Computed values

Crystal	Case	Method	Remark	Result
amorphous Si2N2O with 1.7 NH2, 3.4 OH and 3.4 NH per nm²	etch step (*N)(*O)2Si(NH2) + HF(g) + HF(g) → (*O)2SiF(NH2) + *NH + HF(g) (HF breaking the Si-N back bond, with a second HF as the proton's relay), at the Si that starts bonded to O at 1.63, O at 1.64, N at 1.71 and N at 1.72 Å, whose 1.72 Å bond breaks, 1.18 nm² cell	RPBE//r²SCAN+rVV10	not checked against measurements; its edge-sharing tetrahedra may be unusually reactive; one patch of a glass that a learned potential made; one site of one small amorphous model; the surface is metastable, as it has a lower form	reaction energy (from the separated reactants to the separated products) -0.07 eV; reaction energy (from the separated reactants to the adsorbed products, before desorption) -0.05 eV; desorption energy of the gaseous product -0.02 eV
β-phase Si3N4 (10-10) surface functionalized with NH2 at 4.5 groups/nm² and NH at 4.5 groups/nm²	etch step (*N)SiF3 + H2O(g) → *NH + SiF3(OH)(g) (H2O breaking the last Si-N back bond; once the site has reacted with 2 HF; the site also has a dative bond to *NH2), lateral cell size: 1.32 nm²	HSE06-D3(BJ)//r²SCAN+rVV10	not checked against measurements; the by-product is still bonded	reaction energy (from the separated reactants to the adsorbed products, before desorption) -1.02 eV; desorption energy of the gaseous product 1.10 eV
CH3C(O)CHC(CH2)O* + O* → CH2C(O)CHC(CH2)O* + OH* step on the (100) surface of Ir	-	r²SCAN+rVV10//rev-vdW-DF2	not checked against measurements	reaction energy (each species adsorbed separately) -0.64 eV
transfer of one hydrogen atom from AlH(CH3)2* to the surface, leaving Al(CH3)2*, on Cl-modified NiAl(110) (Al/Ni-terminated, 7.5 preadsorbed Cl/nm²)	periodic surface cell of 0.94 square nanometres	r²SCAN+rVV10//rev-vdW-DF2	this method puts whole depositions too far uphill; the layer rearranges into a higher form than its reference, and a lower one may exist	reaction energy (each species adsorbed separately) -0.23 eV
splitting of surface-bound HI into hydrogen and iodine adatoms on the (0001) face of ruthenium already carrying 9.8 CO per square nanometer	periodic surface cell of 1.02 square nanometres	r²SCAN+rVV10//rev-vdW-DF2	not checked against measurements	reaction energy (each species adsorbed separately) -1.83 eV
the reaction cyclo[C(CH2)CHCHCHCH]* → cyclo[C(CH2)CCHCHCH]* + H* on Al-terminated D023-ZrAl3(110)	-	optB88-vdW//rev-vdW-DF2	not checked against measurements	reaction energy (each species adsorbed separately) 0.30 eV
reaction MoCp(CO)(NO)* → Mo(CO)(NO)* + (Cp)* on Mo(111)	-	optB88-vdW//rev-vdW-DF2	this method puts whole depositions too far uphill	reaction energy (each species adsorbed separately) -0.04 eV
loss of one O atom from adsorbed CH2C(O)CHC(CH)O to the Al/Ru-terminated RuAl(110) surface, leaving CH2CCHC(CH)O* and O*	-	RPBE//rev-vdW-DF2	not checked against measurements	reaction energy (each species adsorbed separately) -0.23 eV
reaction Hf(HN(CH3)2)CpN* → HfCpN* + HN(CH3)2* on Hf/N-terminated HfN(100)	-	optB88-vdW//rev-vdW-DF2	this method puts whole depositions too far uphill	reaction energy (each species adsorbed separately) -0.37 eV
the reaction cyclo[C(CHCH)CHCHCHCH]* → CHCHCHCHCCHCH* on Rh(100)	-	RPBE//rev-vdW-DF2	not checked against measurements	reaction energy (each species adsorbed separately) 0.39 eV
α-cristobalite SiO2(101) slab with 4.9 single Si–OH groups per square nanometer of surface	reaction O-GaEt(OH)* + H2O → O-Ga(OH)2* + C2H6 (co-reactant's ligand exchange; following O-H* + GaEt3 → O-GaEt2* + C2H6 and then O-GaEt2* + H2O → O-GaEt(OH)* + C2H6; the grafted Ga is bonded to one O and one OH of the surface), computational cell spanning 1.63 nm^2	r²SCAN+rVV10	not checked against measurements	reaction energy (from the separated reactants to the separated products) -0.03 eV; reaction energy (from the separated reactants to the separated products, at the best site found) -0.61 eV; reaction energy (from the separated reactants to the adsorbed products, before desorption) -0.34 eV; desorption energy of the gaseous product 0.31 eV
CHCNH* dissociating to CHCN* + H* on Al/Cu-terminated η2-CuAl(001) (b < c < a)	-	optB88-vdW//rev-vdW-DF2	not checked against measurements	reaction energy (each species adsorbed separately) -0.50 eV